formula & system & functional & remark & result \\
\hline
the reaction Mo(PhEt)2* → Mo(cyclo[C(CHCH3)CHCHCHCHCH])(PhEt)* + H* on Mo(110) precovered with 1.1 PhEt per nm² & 1.75 nm² cell, PhEt: ethylbenzene & optB88-vdW//rev-vdW-DF2 & the same calculation in rev-vdW-DF2 missed its lab check on clean surfaces' barriers & forward barrier E$_{a}$,fwd, referenced to the adsorbed reactant 0.28 eV; coverage-induced shift of the transition-state energy from its clean-surface value, both relative to the gas phase 0.14 eV \\
zinc-blende boron arsenide & S incorporated on the As sublattice (SAs), μ$_{i}$ = μ$_{i}$(pure element) for every species & rev-vdW-DF2 with HSE06 band edges & not checked against measurements & formation energy ΔE$_{f}$ with the Fermi level at the center of the bandgap 0.87 eV; thermodynamically stable charge state at E$_{F}$ = E$_{VBM}$ + E$_{g}$/2 1 e \\
pristine Cu(111) & O atom (in OH; bonded to H, and to 2 Cu of the surface) of reacted H2O2 (split into 2 × OH (on Cu)), at a coverage of 1.14/nm² & r²SCAN ΔSCF on r²SCAN+rVV10 geometries & other products may be lower & O 1s core-level binding energy (CLBE, Fermi-level reference, aligned to one measured peak) 530.54 eV \\
gaseous MgCl(OEt) & - & PBE0-D3(BJ) & - & permanent dipole moment 1.69 D; energy of the highest occupied molecular orbital -7.37 eV; calculated ε$_{LUMO}$ − ε$_{HOMO}$ 5.95 eV; E$_{ZPE}$ 186.8 kJ mol⁻¹; standard molar entropy S°_m(298 K) 354 J/(mol K); strongest infrared absorption peak, harmonic wavenumber 1276 cm^-1 \\
a shorted capacitor of tetragonal (P4mm) BaTiO3 (001) between Rh(001) electrodes & 17 cation planes thick, ending in BaO, fcc Rh strained to fit the film, abrupt single-domain model & PBEsol with a finer k-mesh on r²SCAN+rVV10 geometries & the same calculation in HSE06 missed its lab check; a band edge may be pinned at the Fermi level & n-type Schottky barrier with polarisation pointing away from the interface 0.24 eV; Schottky barrier for electrons Φ$_{Bn}$ (P toward the contact) 0.57 eV; p-type SBH (polarization away from the interface) 1.59 eV; Φ$_{p}$ (P pointing toward the interface) 1.26 eV \\
SiO$_{2}$(101) (α-cristobalite, single SiOH: 4.9 nm⁻²) & surface O atom (bonded to Si, and to In of the adsorbate; 0.1 Å above the adsorbate-free surface's top heavy atom; one of 2 alike) beside reacted In(NMe2)3 (turned into C6H20InN3 (with H2 from the slab, on O)), at a coverage of 0.61/nm² & r²SCAN on r²SCAN+rVV10 geometries & other products may be lower & ground-state Bader charge of O -1.50 e; atoms-in-molecules (AIM) charge on O with the core vacancy present and its charge counted -0.85 e; range of initial-state O 1s core-level shifts among like atoms (max − min) 0.21 eV \\
Mg_Ga with added H near the a-Al$_{2}$O$_{3}$/a-InGaZnO$_{4}$ interface & distance from interface 1 into the amorphous InGaZnO$_{4}$: 2.3 Å & r2SCAN & one site in one model; shallow levels aren't counted; includes a wider rearrangement of the stack & q(E$_{F}$ = E$_{VBM}$), a-InGaZnO$_{4}$ 2 e; thermodynamically stable charge state for E$_{F}$ at the a-InGaZnO$_{4}$ CBM 0.00 e \\
monoclinic P21/c HfO$_{2}$ co-doped with Ba (6.25%) and Mo (6.25%) on the cation sublattice & fully relaxed, single Hf$_{28}$Ba$_{2}$Mo$_{2}$O$_{64}$ SQS & r²SCAN+rVV10 & not checked against measurements & average high-frequency dielectric constant ε$_{∞}$ 4.73 \\
bare Ru(0001) surface & reaction Hf(OtBu)4 → C16H35HfO4* + H* (by C-H scission; Hf(OtBu)4 = tetrakis(tert-butoxo)hafnium) at a full inhibitor layer of ethanol (bound by EtOH → C2H5O* + ½ H2; 5.7 per nm²), 1.57 nm² slab cell, gas phase at 10 Pa & transition-state theory on r²SCAN+rVV10 & not checked against measurements; assumes that the H is carried off; the inhibitors move aside, over an unknown barrier; with estimated vibrations & log10 of the net rate per site in s⁻¹ at 150 °C, ignoring competing reactions -14.8; log10 of the net rate per site in s⁻¹ at 250 °C, ignoring competing reactions -13.1; log10 of the net rate per site in s⁻¹ at 350 °C, ignoring competing reactions -11.9 \\
gaseous MoOF & name: fluorooxomolybdenum & ωB97M-V without VV10//ωB97X-D3(BJ) & - & total dipole moment 1.44 D \\
Co(CH3C(O)CHC(CH2)O)(acac) adsorbed on Co(0001) & acac: acetylacetonate & rev-vdW-DF2 & this method missed its lab check & formation energy ΔE$_{f}$ with respect to solid cobalt and gaseous CH$_{4}$, H$_{2}$O and H$_{2}$ 8.98 eV \\
slab model of the orthorhombic Pca21 Hf$_{0.5}$Zr$_{0.5}$O$_{2}$ (111) surface (free-standing, 5 cation layers) & polar axis c, Hf and Zr in alternate planes, at +1.5% biaxial strain, with 1 × (OH⁻ added on the positive face and H⁺ added on the negative face) per 47 Å² cell & r²SCAN+rVV10 & not checked against measurements; sensitive to the arrangement of H; the k-mesh can miss a band edge & ionisation potential at the positive polar surface 6.55 eV; E$_{vac}$ − E$_{VBM}$ at the negative polar surface 5.86 eV; χ (P⁺ surface) 2.51 eV; χ (P⁻ surface) 1.82 eV; calculated energy band gap (counting any surface states) 4.04 eV \\